First-principles data

wurtzite GaN with Mg on 12.5% of the cation sites and W on 4.17% of the cation sites (stress-free, one quasi-random Ga40Mg6W2N48 cell) was studied in HSE06 hybrid DFT (remark: the same calculation in r2SCAN+rVV10 missed its lab check), where its optical permittivity perpendicular to c equals 5.19 and its optical permittivity along c equals 5.41.